Simulation summary

corundum (Al2O3), C(O)-Zn(Al) associate, charge -1, spin 1, about C1 symmetry, nucleus: Zn with 4 O at 1.95 to 2.16 Å and 1 C at 2.14 Å, part of the defect, 2.14 Å from the atom with the most spin by r²SCAN on HSE06 geometries (remark: the isotropic part lacks core polarization) → ⁶⁷Zn isotropic hyperfine interaction A_iso 29.1 MHz, ⁶⁷Zn anisotropic hyperfine constant b (A∥ = a + 2b) 5.36 MHz
wurtzite ZnO, In(Zn)-N(O) associate, charge +1, spin 1/2, about C1 symmetry, nucleus: Zn with 3 O at 1.93 to 1.96 Å and 1 N at 2.12 Å, 2.12 Å from the atom with the most spin by HSE06 (remark: the isotropic part lacks core polarization) → ⁶⁷Zn isotropic hyperfine interaction A_iso -27.8 MHz, ⁶⁷Zn anisotropic hyperfine constant b (A∥ = a + 2b) 10.2 MHz
Ga1 In1 O4 Zn1 (space group P2/m), W(In)-V(In) associate, Ga and Zn ordered in rows, charge -1, spin 1/2, on the In site with 6 O at a mean 2.19 Å and the In site with 6 O at a mean 2.19 Å, about C1 symmetry, nucleus: Zn with 4 O at 1.96 to 2.03 Å, 3.58 Å from the atom with the most spin by r²SCAN on HSE06 geometries (remark: sensitive to the k-mesh; the isotropic part lacks core polarization) → ⁶⁷Zn isotropic hyperfine interaction A_iso 5.79 MHz, ⁶⁷Zn anisotropic hyperfine constant b (A∥ = a + 2b) 0.33 MHz
tetragonal rutile SnO2, Sb(Sn)-Zn(Sn) associate, charge 0, spin 1/2, about Cs symmetry, nucleus: Zn with 6 O at 2.05 to 2.27 Å, part of the defect, 2.27 Å from the atom with the most spin by PBEsol on HSE06 geometries (remark: the isotropic part lacks core polarization) → ⁶⁷Zn isotropic hyperfine interaction A_iso -6.74 MHz, ⁶⁷Zn anisotropic hyperfine constant b (A∥ = a + 2b) -0.08 MHz